Computed values

Q: What does optB88-vdW//rev-vdW-DF2 give for the reaction AlCl2* → AlCl* + Cl* on Al/Rh-terminated RhAl(110) (remark: the same calculation in rev-vdW-DF2 missed its lab check)?
A: The E$_{TS}$ − E$_{IS}$, with the adsorbed reactant as initial state is 0.17 eV.

Task: estimate the r2SCAN+rVV10//rev-vdW-DF2 result for the reaction Sc(CH3C(CH2)CH3)Cl2* → ScCl2* + CH3C(CH2)CH3* on Al/Sc-terminated Al3Sc(111) (remark: the same calculation in rev-vdW-DF2 missed its lab check; only an estimate, as no saddle converged).
Answer: E$_{TS}$ − E$_{IS}$, with the adsorbed reactant as initial state 0.60 eV

Task: estimate the r2SCAN+rVV10//rev-vdW-DF2 result for dissociation of adsorbed cyclo[C(CHCH$_{3}$)CHCHCHCH] into cyclo[C(CHCH$_{2}$)CHCHCHCH]* and H* on Al/Ir-terminated IrAl(110) (remark: the same calculation in rev-vdW-DF2 missed its lab check).
Answer: E$_{TS}$ − E$_{IS}$, with the adsorbed reactant as initial state 0.47 eV and apparent activation barrier, referenced to the gas-phase reactant -2.34 eV

Task: estimate the RPBE//rev-vdW-DF2 result for C$_{2}$H$_{2}$(ads) → 2 CH(ads) on CoAl(110) with Al/Co termination.
Answer: E$_{TS}$ − E$_{IS}$, with the adsorbed reactant as initial state 1.63 eV and apparent activation barrier, referenced to the gas-phase reactant -0.68 eV

Task: estimate the optB88-vdW//rev-vdW-DF2 result for the reaction CHCHC* → CCHC* + H* on Si/Ti-terminated C54-TiSi2(131) (axes a < b < c) (remark: the same calculation in rev-vdW-DF2 missed its lab check).
Answer: E$_{TS}$ − E$_{IS}$, with the adsorbed reactant as initial state 0.98 eV

Q: What does optB88-vdW//rev-vdW-DF2 give for the reaction Rh(EtCp)(cod)* → Rh(cyclo[CCH2CH2CHCHCH2CH2CH])(EtCp)* + H* on Rh(211) (cod: 1,5-cyclooctadiene) (remark: the same calculation in rev-vdW-DF2 missed its lab check)?
A: The E$_{TS}$ − E$_{IS}$, with the adsorbed reactant as initial state is 0.55 eV and the apparent activation barrier, referenced to the gas-phase reactant is -2.61 eV.

Task: estimate the rev-vdW-DF2 result for the reaction Co(iPr-dad)2* → Co(iPr-dad)* + iPr-dad* on Si-terminated CoSi2(111) (iPr-dad: 1,4-diisopropyl-1,4-diazabutadiene) (remark: this method missed its lab check; DFT didn't follow the whole path).
Answer: E$_{TS}$ − E$_{IS}$, with the adsorbed reactant as initial state 0.62 eV and apparent activation barrier, referenced to the gas-phase reactant -0.88 eV

Task: estimate the optB88-vdW//rev-vdW-DF2 result for the elementary step CH$_{3}$N* → CH$_{2}$N* + H* at the Ni/Si-terminated (111) surface of NiSi (remark: the same calculation in rev-vdW-DF2 missed its lab check).
Answer: E$_{TS}$ − E$_{IS}$, with the adsorbed reactant as initial state 1.04 eV

Q: What does optB88-vdW//rev-vdW-DF2 give for *CHNH → *HCN + *H over Co(0001) (remark: the same calculation in rev-vdW-DF2 missed its lab check)?
A: The E$_{TS}$ − E$_{IS}$, with the adsorbed reactant as initial state is 1.19 eV.

Q: What does r2SCAN+rVV10//rev-vdW-DF2 give for the reaction MoO(OH)Cl* → MoO(OH)* + Cl* on Mo/N-terminated β-Mo2N(001) (remark: the same calculation in rev-vdW-DF2 missed its lab check)?
A: The E$_{TS}$ − E$_{IS}$, with the adsorbed reactant as initial state is 0.21 eV.

Q: What does optB88-vdW//rev-vdW-DF2 give for the reaction Ti(cyclo[CCHCHCHCH])(N(CH3)2)3* → Ti(N(CH3)2)3* + cyclo[CCHCHCHCH]* on Al-terminated Al3Ti(110) (remark: the same calculation in rev-vdW-DF2 missed its lab check; the barrier may be too low, as DFT didn't follow the whole path)?
A: The E$_{TS}$ − E$_{IS}$, with the adsorbed reactant as initial state is 0.56 eV.

Q: What does optB88-vdW//rev-vdW-DF2 give for the reaction Ti(N(CH3)2)(NH2)(Cp)* → Ti(N(CH3)2)Cp(NH)* + H* on N/Ti-terminated TiN(100) (remark: the same calculation in rev-vdW-DF2 missed its lab check)?
A: The E$_{TS}$ − E$_{IS}$, with the adsorbed reactant as initial state is 0.99 eV.

Q: What does RPBE//rev-vdW-DF2 give for formation of cyclo[CCCH$_{2}$CH$_{2}$CH(O)CCHCH$_{2}$]* and H* from cyclo[CCCH$_{2}$CH$_{2}$CCH(O)CH$_{2}$CH$_{2}$]* on the Ir(211) facet?
A: The E$_{TS}$ − E$_{IS}$, with the adsorbed reactant as initial state is 0.48 eV.

Q: What does r2SCAN+rVV10//rev-vdW-DF2 give for *CH$_{3}$C(C)CHC(CH$_{3}$)CH$_{2}$O → *CH$_{3}$C(C)CHC(CH$_{3}$)CHO + *H over Ru(10$\bar{1}$1) (remark: the same calculation in rev-vdW-DF2 missed its lab check)?
A: The E$_{TS}$ − E$_{IS}$, with the adsorbed reactant as initial state is 0.60 eV.

Q: What does rev-vdW-DF2 give for the C$_{2}$H$_{6}$(a) → 2 CH$_{3}$(a) step on a tetragonal WSi$_{2}$(112) slab with Si termination (remark: this method missed its lab check)?
A: The E$_{TS}$ − E$_{IS}$, with the adsorbed reactant as initial state is 2.10 eV and the apparent activation barrier, referenced to the gas-phase reactant is 1.86 eV.

Q: What does RPBE//rev-vdW-DF2 give for dissociation of adsorbed SiH$_{3}$I into SiH$_{2}$I* and H* on Si-terminated Mo$_{3}$Si(110) (remark: it probably has a faster way to split; the top lies below the separated reactants or products)?
A: The E$_{TS}$ − E$_{IS}$, with the adsorbed reactant as initial state is 0.15 eV and the apparent activation barrier, referenced to the gas-phase reactant is -0.80 eV.